When indium substituting for hafnium near the interface of amorphous HfO2 on amorphous InGaZn4O7 (1.1 Å into the amorphous HfO2 from interface 1, at a site bonded to 7 O) is calculated with r2SCAN (remark: one site in one model; shallow levels aren't counted), the equilibrium charge state over the entire bandgap of amorphous InGaZn4O7 is -1 e.